{"compound": "ZnSe", "space_group": "Pmmn, No. 59", "method": "r²SCAN", "E_form [eV per atom]": -0.7, "experiment": "ZnSe (F-43m): formation enthalpy -38 kcal/mol (298 K)"}
{"compound": "CsCaI3", "space_group": "R-3c, No. 167", "method": "HSE06", "E_form [eV per atom]": -1.8}
{"compound": "NbRu3Ge2", "space_group": "P4/mmm, No. 123", "system": "(110) facet, 10.6 Å film", "method": "r²SCAN", "density of states N(E) averaged over approximately EF ± 0.2 eV [states/eV per atom]": 0.394}
{"compound": "SrTlO2Br", "space_group": "P21/m", "system": "(010) surface, 8.7 Å film", "method": "HSE06", "calculated band gap [eV]": 3.5}
{"compound": "BaCrS2", "space_group": "P4/nmm, No. 129", "system": "Y(Ba), 1 in 8", "method": "r2SCAN+rVV10", "remark": "doubtful: it includes the strain energy of another functional's geometry", "energy of substitution [eV]": 1.0}
{"compound": "WTiC2", "space_group": "Pmm2, No. 25", "system": "v(C)^{×} (next to 4 Ti and 2 W), 32-atom cell, from the pure elements", "method": "PET-MAD-S 1.6 (machine-learned potential)", "defect formation enthalpy ΔHf [eV]": 1.4}
{"compound": "Pt5S5Se3Te2", "space_group": "P3m1, No. 156", "system": "H(i)^{×}, 45-atom cell, from the pure elements", "method": "HSE06+D3(BJ)", "remark": "doubtful: it includes the strain energy of another functional's geometry", "defect formation enthalpy ΔHf [eV]": 0.6}
{"compound": "CaYRhPd", "space_group": "F-43m, No. 216", "method": "vdW-DF2", "density of states N(E) averaged over approximately EF ± 0.4 eV [states/eV per atom]": 0.458}
{"compound": "CrB-type LaGa", "system": "(100) facet, 4.5 Å film", "method": "HSE06", "calculated band gap [eV]": 0.0}
{"compound": "RbAlS2", "space_group": "C2, No. 5", "method": "mBJ", "calculated widest gap in the density of states around EF [eV]": 5.549, "calculated electronic gap between occupied and empty levels [eV]": 5.549}
{"compound": "ordered In0.625Al0.375As", "space_group": "Pm, No. 6", "system": "v(As)^{×} (site 8 of 8), 32-atom cell", "method": "HSE06", "remark": "doubtful", "net spin magnetization integrated over the cell [Bohr magnetons]": 0.500, "largest local spin magnetic moment μ_spin [Bohr magnetons]": 0.035}
{"compound": "LaSi2TaO8", "space_group": "I-4, No. 82", "system": "Ta(Si)^{×} (site 2 of 2), 24-atom cell", "method": "r²SCAN", "mean radial displacement of the defect's first coordination shell (positive outward) [Å]": 0.207, "maximum atomic displacement in the host lattice [Å]": 0.312}